Simulation summary

Within PBEsol, Mo6N in P-31m is found to have a wavenumber of the lowest-lying optical phonon at the Brillouin zone centre (negative if imaginary) of 111.8 cm⁻¹.
Cr3VB2 in Fmm2, #42 (-0.8% [001] uniaxial strain) was studied in PET-OMat-S (machine-learned potential), where its wavenumber of the lowest-lying optical phonon at the Brillouin zone centre (negative if imaginary) equals -194.0 cm⁻¹.
Within r²SCAN, Ba2Au3Ga in Pmm2 is found to have a wavenumber of the lowest-lying optical phonon at the Brillouin zone centre (negative if imaginary) of 48.06 cm⁻¹.
NiWO4 in P2/c (+1.5% biaxial strain in the (100) plane) was studied in SevenNet-l3i5 (machine-learned potential) (remark: not the ground state), where its wavenumber of the lowest-lying optical phonon at the Brillouin zone centre (negative if imaginary) equals 92.35 cm⁻¹.
Within r²SCAN, AlCuNi in Cmcm, #63 (under biaxial strain of +2.4% in the (010) plane, other dimensions fixed) is found to have a wavenumber of the lowest-lying optical phonon at the Brillouin zone centre (negative if imaginary) of 74.44 cm⁻¹.
Within GFN1-xTB (tight binding), MoZrS4 in Pmmn, #59 (remark: doubtful: it relaxed to a cell whose proportions differ from the given one's by over 8%) is found to have a wavenumber of the lowest-lying optical phonon at the Brillouin zone centre (negative if imaginary) of 24.94 cm⁻¹.
rock salt hafnium nitride (+3.6% shear, axes [110] and [001]) was studied in PBEsol, where its wavenumber of the lowest-lying optical phonon at the Brillouin zone centre (negative if imaginary) equals 498.2 cm⁻¹, its λep equals 0.708 and its conduction-electron mean free path at 300 K equals 6.131 nm.
Within PBEsol, NiSi (nickel monosilicide) in Pmmn, #59 (+2.25% shear, axes [001] and [010]) is found to have a wavenumber of the lowest-lying optical phonon at the Brillouin zone centre (negative if imaginary) of 181.8 cm⁻¹.
Within HSE06, Ga3In2P2As3 in Imm2, #44 (biaxially strained by -1% in the (001) plane) is found to have a wavenumber of the lowest-lying optical phonon at the Brillouin zone centre (negative if imaginary) of 52.34 cm⁻¹.
Within r²SCAN, Al2PSbO8 in Cmmm, #65 is found to have a wavenumber of the lowest-lying optical phonon at the Brillouin zone centre (negative if imaginary) of 180.2 cm⁻¹.
Within PET-OMat-S (machine-learned potential), YSc3In2N6 in P3m1 (+4.5% biaxial strain in the (10-10) plane) is found to have a wavenumber of the lowest-lying optical phonon at the Brillouin zone centre (negative if imaginary) of 41.37 cm⁻¹.
Ga2ZnGeN4 in I-42m, #121 was studied in PBEsol, where its wavenumber of the lowest-lying optical phonon at the Brillouin zone centre (negative if imaginary) equals 174.8 cm⁻¹, its average ε∞ equals 6.104, its static refractive index n(0) averaged over directions equals 2.471 and its Δn (ne − no) equals 0.009.